First-principles data

| compound | system | method | remark | result |
|---|---|---|---|---|
| O–Tc pair (neutral atoms, isolated) | lowest electronic state found, classical scattering by the repulsive part of the potential, Tc striking O at rest, by laboratory energy | scalar-relativistic r²SCAN | not checked against measurements | nuclear stopping cross-section S_n(E) at E = 712 eV 421 eV Å²; nuclear stopping cross-section S_n(E) at E = 2136 eV 799 eV Å²; nuclear stopping cross-section S_n(E) at E = 7120 eV 1380 eV Å²; nuclear stopping cross-section S_n(E) at E = 21359 eV 1870 eV Å² |
| clean tungsten (110) surface | reaction [C5H4N]* + Mo(PhEt)2 → [C5H4N]Mo(PhEt)* + PhEt (Mo(PhEt)2 = bis(ethylbenzene)molybdenum) at a full inhibitor layer of pyridine (bound by pyridine → C5H4N* + ½ H2; 4.7 per nm²), 1.48 nm² cell, gas at 10 Pa | transition-state theory on rev-vdW-DF2//r²SCAN+rVV10 | not checked against measurements; a structure isn't fully relaxed; from a constrained structure, not a true saddle; the final products' energy is unknown; with estimated vibrations | log10 of the net rate per site in s⁻¹ at 150 °C, ignoring competing reactions -53.1; log10 of the net rate per site in s⁻¹ at 250 °C, ignoring competing reactions -43.5; log10 of the net rate per site in s⁻¹ at 350 °C, ignoring competing reactions -37.0 |
| germanium-doped ZrO2 in the polar Pca2_1 phase, Ge on 6.25% of cation sites | (001) film at -3% biaxial strain, one quasi-random Zr30Ge2O64 cell | DFT (LDA) | not checked against measurements | computed band gap (counting any defect levels) 3.58 eV |
| clean molybdenum (110) surface | (dimethylamino)dimethyl(octyl)silane adsorbed, 1.54 nm² cell | transition-state theory on optB88-vdW//r²SCAN+rVV10 | not checked against measurements; crowded by its periodic images | Arrhenius activation energy of molecular desorption at 250 °C 2.03 eV; log10 k_des (k_des in s⁻¹) for desorption of the intact molecule at 150 °C -3.3; log10 k_des (k_des in s⁻¹) for desorption of the intact molecule at 250 °C 1.4; log10 k_des (k_des in s⁻¹) for desorption of the intact molecule at 350 °C 4.5; log10 k_des (k_des in s⁻¹) for desorption of the intact molecule at 450 °C 6.7 |
| low-density amorphous structure of InGaZnO4 at 5.24 grams per cubic centimetre | In atom (bonded to 4 O; 2.21 Å from the defect) at an O vacancy (charge +2; the missing O was bonded to 1 In, 1 Ga and 1 Zn; nearest metals In at 2.2 Å, Zn at 2.2 Å, Ga at 2.8 Å, Zn at 3.1 Å and In at 3.5 Å) | DFT-r2SCAN | such values missed their lab check, which had only other elements; a learned potential made the glass; includes a lasting rearrangement of the glass | QCC C_Q for In-115 257 MHz; EFG asymmetry parameter η 0.81 |
| gas-phase dissociative ionization e⁻ + TiCp(NMe2)3 → Ti(NMe2)3⁺ + Cp + 2 e⁻ | - | B2GP-PLYP-D3(BJ)//ωB97X-D3(BJ) | not checked against measurements | thermochemical threshold E_th(0 K) 9.05 eV |
| initially clean Si(100)-p(2×2) (asymmetric dimers) with 5.1 HBr/nm² added | recoil ejection of Br from the surface, kick along the outward normal to the Br atom, which has 1 Br-Si bond to the surface and is outermost, 1.18 nm² cell at 0 K | RPBE on r²SCAN geometries | the same calculation in r2SCAN missed its lab check on differences between elements' cohesive energies | rigid dissociation energy for loss of neutral Br (no atoms relaxed) 3.31 eV |
| a-InGaO (In:Ga = 2:1) | Ga atom (bonded to 4 O; 2.80 Å from the defect) at interstitial H (charge -1; as a hydroxyl; nearest metals Ga at 2.4 Å, In at 2.6 Å, In at 2.6 Å, Ga at 2.8 Å and In at 2.9 Å) | LAK on r²SCAN geometries | such values missed their lab check; a learned potential made the glass; metals trap two of the electrons, and in HSE06 such forms are almost never as stable as charge +1 | C_Q (e²qQ/h) of ⁷¹Ga 16.6 MHz |